First-principles data

r2SCAN meta-GGA run on Nb6MnRu [No. 139] finished: largest sphere-integrated spin magnetic moment = 2.96 μB
r2SCAN+U run on A-phase VO2 [No. 130] finished: largest sphere-integrated spin magnetic moment = 0.73 μB, splitting between spin-up and spin-down bands averaged over the top 1 eV of filled states = 0.002 eV, average spin splitting in the lowest 1 eV of unoccupied states = 0.002 eV, total energy of the lowest non-AM ordering minus that of the lowest AM ordering = 0.2 meV per magnetic atom
r2SCAN+U run on Ba2Cu2AmNbO8 [No. 123] finished: largest sphere-integrated spin magnetic moment = 5.44 μB
r2SCAN+U run on Bi2CoTiO6 [R3] finished: largest sphere-integrated spin magnetic moment = 2.58 μB